First-principles data

formula	symmetry	system	method	remark	result	measured
Pd9NiSb2	P4/mmm	-	DFT-PBEsol	-	DOS near EF (about ±0.4 eV) 1.003 states/eV per atom; DOS spin polarization near EF -26.51 %; largest local spin magnetic moment μ_spin 0.693 μB	-
C₂₆H₁₂Br₄FeO₂S₁₂	C2/c	-	DFT-r2SCAN	-	DOS near EF (about ±0.4 eV) 0.091 states/eV per atom; DOS spin polarization near EF -26.39 %; largest local spin magnetic moment μ_spin 3.843 μB	-
Ca1 Ir1 Se6 Sr2	P2₁/c	-	OFR2	-	DOS near EF (about ±0.4 eV) 0.461 states/eV per atom	-
Cu1 O1	P3₂21	-	rev-vdW-DF2	-	DOS near EF (about ±0.4 eV) 0.716 states/eV per atom	-
Co5 Ir1 Ti6	Immm	-2% uniaxial strain along [010]	DFT-PBEsol	-	DOS near EF (about ±0.4 eV) 1.085 states/eV per atom; DOS spin polarization near EF 13.78 %; largest local spin magnetic moment μ_spin 0.900 μB; E(ε) − E(0) 2.781 meV per atom; stress along the uniaxial loading direction (positive for tension) -2.845 GPa	-
Cr1 Ir1 Lu2 O8	Cmmm	-	DFT-r2SCAN	-	DOS near EF (about ±0.4 eV) 0.333 states/eV per atom; DOS spin polarization near EF 67.25 %; largest local spin magnetic moment μ_spin 1.646 μB	-
ordered TiTe₁.₂₅S₀.₇₅	Cm	-	r2SCAN+D3(BJ)	-	DOS near EF (about ±0.4 eV) 0.385 states/eV per atom	-
Al6 Ga2 Mn1	P6̄2m	P-62m order with 0% unlike pairs	SCAN	-	DOS near EF (about ±0.4 eV) 0.361 states/eV per atom	-
Fe10 Si1	C2/m	no spin	DFT-r2SCAN	doubtful: the cells may differ in a second way, such as a distortion that only some of them made, so their differences needn't come from the stated change	DOS near EF (about ±0.4 eV) 1.406 states/eV per atom; ΔE relative to the FM-initialized calculation 854.1 meV per Fe atom	-
Co1 F4 Rb2	I4/mmm	no spin	DFT-PBEsol	-	DOS near EF (about ±0.4 eV) 0.593 states/eV per atom; energy difference ΔE relative to the calculation started from ferromagnetic (FM) order 650.7 meV per Co atom	-
Hg1 N2 V3	P6₃/mmc	-	DFT-HSE06	-	DOS near EF (about ±0.4 eV) 0.452 states/eV per atom	-
Ge4 Ti3 Zr2	P2₁/c	-	MS-PBEl	-	DOS near EF (about ±0.4 eV) 0.593 states/eV per atom	-
Nb3SnS6	P6322	-	r2SCAN+rVV10	-	DOS near EF (about ±0.4 eV) 0.324 states/eV per atom	-
F3 Mn1	C2/c	spins parallel	r2SCAN-L	-	DOS near EF (about ±0.4 eV) 0.148 states/eV per atom; DOS spin polarization near EF 100 %; largest local spin magnetic moment μ_spin 3.745 μB	F3 Mn1 (monoclinic, C2/c): ordered moment = 4 μB (for Mn, 4.2 K)
Ba3 Ge3 Pb2 Sb1 Sr3	C2	+2% biaxial strain in the (010) plane	DFT-PBEsol	-	DOS near EF (about ±0.4 eV) 0.556 states/eV per atom; E(ε) − E(0) 5.867 meV per atom; average in-plane stress (σxx + σyy)/2 (tensile > 0) 1.331 GPa	-
O3 Pb1 W1	Cmmm	-	DFT-PBEsol	-	DOS near EF (about ±0.4 eV) 0.412 states/eV per atom	-
Co1 Fe1 Si1	Pnma	at 10 GPa	DFT-r2SCAN	-	DOS near EF (about ±0.4 eV) 0.648 states/eV per atom; DOS spin polarization near EF -43.10 %; largest local spin magnetic moment μ_spin 2.454 μB	-
FeN	I4/mmm	-	DFT-r2SCAN	-	DOS near EF (about ±0.4 eV) 0.779 states/eV per atom; largest local spin magnetic moment μ_spin 3.261 μB	-
La3 Ni2 S6	I4/mmm	+2.4% biaxial strain in the (001) plane, other dimensions held	optB86b-vdW	-	DOS near EF (about ±0.4 eV) 0.630 states/eV per atom	-
Mo1 O2	Pbcn	-	DFT (LDA)	-	DOS near EF (about ±0.4 eV) 0.407 states/eV per atom	-
WV2S2Se4	P3m1	spins alternating (11-20) planes	SCAN+rVV10	-	DOS near EF (about ±0.4 eV) 0.311 states/eV per atom; largest local spin magnetic moment μ_spin 0.497 μB	-
WMo2TiSe8	P3m1	+1.2% uniaxial strain along [11-20]	r2SCAN+D3(BJ)	-	DOS near EF (about ±0.4 eV) 0.151 states/eV per atom; E(ε) − E(0) 1.437 meV per atom; stress along the uniaxial loading direction (positive for tension) 1.825 GPa	-
La1 O4 Sc2	Cmcm	-	vdW-DF-cx	-	DOS near EF (about ±0.4 eV) 0.275 states/eV per atom	-
ordered Hf₀.₁₂₅Zr₀.₁₂₅Ti₀.₇₅N	Fmmm	+1.5% shear strain between [100] and [010]	DFT-r2SCAN	-	DOS near EF (about ±0.4 eV) 0.396 states/eV per atom; E(ε) − E(0) 1.146 meV per atom; τ 2.446 GPa	-